Calculated properties

[r2SCAN] Y3Ag2Zn (space group P4/mmm): silver electric field gradient (V_zz) = -0.60 ×10²¹ V/m², electric field gradient asymmetry η at the silver nucleus = 0.00, zinc electric field gradient (V_zz) = 0.41 ×10²¹ V/m², electric field gradient asymmetry η at the zinc nucleus = 0.00, abs(C_Q) for Zn = 1.21 MHz, highest nuclear quadrupole resonance frequency of zinc = 0.363 MHz
[r2SCAN] ScIrSi (space group Pnma): DOS at the Fermi level (SOC included) = 0.25 per eV per atom, cohesive energy including spin-orbit coupling = 6.24 eV/atom
[HSE06] ReLiO2F4 (space group No. 113): calculated minimum direct band gap = 5.01 eV, calculated energy gap including spin-orbit interaction = 4.88 eV, calculated minimum direct band gap with spin-orbit coupling = 4.89 eV
[r2SCAN] BiPd12Sc3 (space group No. 123): Bader partial charge averaged over Sc sites = 1.67 e, Bader partial charge averaged over Pd sites = -0.48 e, Bader partial charge averaged over Bi sites = 0.71 e
[r2SCAN] Y5Mg8Cu5 (space group Pmma): formation energy = -0.18 eV/atom
[r2SCAN] SrScPd2Al (space group I-4m2): volume per atom = 21.8 A^3/atom
[r2SCAN+rVV10] Bi2Pd4Sr3 (space group No. 12): width of the energy range where the principal components of Re ε differ in sign = 0.36 eV, avg. Im ε_inter for λ from 800 to 2500 nm = 19
[r2SCAN] AlPtNiSc (space group No. 216): bare conduction-electron plasma energy E_p = 3.51 eV, first (lowest) plasmon energy = 15.14 eV, Q_LSP (−ε′/ε″) at 633 nm = 0.37, solar absorptance α_s (opaque) = 41 %, VLT (10 nm film) = 44 %, avg. Im ε_inter for λ from 800 to 2500 nm = 51
[HSE06] Cr3MnLi4O8 (space group No. 12): magnitude of the largest Mn magnetic moment within atomic spheres = 3.33 μ_B, magnitude of the largest Cr magnetic moment within atomic spheres = 2.45 μ_B
[r2SCAN] Ga2AuPt (space group No. 12): N(E_F) = 0.34 per eV per atom
[r2SCAN] Al3Au8Y3 (space group No. 12): mean Y Bader volume = 15.3 Å³, mean Au Bader volume = 25.8 Å³, mean Al Bader volume = 7.2 Å³
[r2SCAN] Zn4Pd3Ni (space group No. 139): lightness (L*) = 80, a* coordinate in CIELAB color space = -1, CIE b* = 6, CIELAB chroma C* = 6